First-principles data

B3LYP-D4/C-PCM with 12 explicit outer waters run on [In(C2H7NO)(H2O)4]³⁺(aq), octahedral, singlet, ligand bound by 1 alcohol OH and 1 amine N, protonated at coordinated alcohol O; ligand, in any protonation state: ethanolamine (remark: a structure keeps a stray imaginary mode) finished: average bond distance between In and the amine N of the ligand = 2.231 angstrom, mean bond length from In to the ligand's alcohol OH = 2.268 Å, mean bond length ⟨In–Ow⟩ = 2.195 angstrom, number of solute–H···OH₂ hydrogen bonds to the outer waters = 10, no. of H-bonds accepted from outer H₂O = 1